Computed values

With r2SCAN ΔSCF on r2SCAN+rVV10 geometries, we obtain for a Mg atom (in C5H5Mg; bonded to 5 C, and to 3 Cu of the surface) of reacted MgCp2 (split into C5H5Mg (on Cu) and C5H5 (on Cu)) on pristine copper (111) substrate (adsorbate coverage of 1.14 per nm²) (remark: not checked against measurements; other products may be lower) a core-level Mg 2p3/2 binding-energy shift (relative to Mg bonded to 10 C in gaseous MgCp2, after adding the adsorbate-free surface's work function) of -1.88 eV, an initial-state part of the Mg 2p3/2 shift (relative to Mg bonded to 10 C in gaseous MgCp2, after adding the adsorbate-free surface's work function) of 0.70 eV and a final-state (screening) part of the Mg 2p3/2 shift (relative to Mg bonded to 10 C in gaseous MgCp2, after adding the adsorbate-free surface's work function) of -2.58 eV.
With PBEsol ΔSCF on r2SCAN+rVV10 geometries, we obtain for a surface Mg atom (bonded to 3 F and 3 O; 1.0 Å below the surface's top heavy atom; one of 12 alike) of fluorinated MgO(111), with 13.1 bridging F per nm² (remark: its lab check passed, but had no case like this) a Mg 2p3/2 CLS relative to the substrate component of 0.74 eV.
With RPBE ΔSCF on r2SCAN+rVV10 geometries, we obtain for a Mg atom (bonded to 6 C, and to 2 O of the surface) of intact adsorbed MgCp2 on Mo(110), with half a layer of O in threefold hollows (2×1) (coverage 0.89 per nm²) (remark: not checked against measurements; partly dissociated, with a bond stretched by over 18%) a core-level Mg 2p3/2 binding-energy shift (relative to Mg bonded to 10 C in gaseous MgCp2, after adding the adsorbate-free surface's work function) of -0.93 eV.
With r2SCAN ΔSCF on r2SCAN+rVV10 geometries, we obtain for a Mg atom (in C5H5Mg; bonded to 5 C, and to 2 O of the surface) of the adsorbed product of the step O-H* + MgCp2 → O-Mg(C5H5)* + CpH on SiO2(101) (α-cristobalite, single SiOH: 4.9 nm⁻²) (adsorbate coverage of 0.61 per nm²) (remark: not checked against measurements; the product may have lower forms) a core-level Mg 2p3/2 binding-energy shift (relative to Mg bonded to 10 C in gaseous MgCp2) of -0.18 eV, an initial-state part of the Mg 2p3/2 shift (relative to Mg bonded to 10 C in gaseous MgCp2) of 0.12 eV and a final-state (screening) part of the Mg 2p3/2 shift (relative to Mg bonded to 10 C in gaseous MgCp2) of -0.30 eV.
Calculations on a Mg atom (bonded to 7 C, and to 2 N of the surface) of intact adsorbed MgCp2 on Si(100)-(2×1) with one NH2 and one H coadsorbed on each dimer in a non-alternating arrangement along the row (adsorbate coverage of 0.85 per nm²) with r2SCAN ΔSCF on r2SCAN+rVV10 geometries (remark: not checked against measurements; partly dissociated, with a bond stretched by over 18%) yield a core-level Mg 2p3/2 binding-energy shift (relative to Mg bonded to 10 C in gaseous MgCp2) of -2.25 eV, an initial-state part of the Mg 2p3/2 shift (relative to Mg bonded to 10 C in gaseous MgCp2) of -0.86 eV and a final-state (screening) part of the Mg 2p3/2 shift (relative to Mg bonded to 10 C in gaseous MgCp2) of -1.39 eV.